{"compound": "Zr2InN", "space_group": "R-3m", "system": "(11-20) surface, 4.9 Å film", "method": "hybrid DFT (HSE06)", "work function [eV]": 3.48}